Na2PdH6 [Fm-3m] | r²SCAN | mass density: 2.74 g/cc | formation energy ΔE$_{cp}$ relative to the most competing phases: 0 meV per atom | E$_{coh}$: 2.50 eV per atom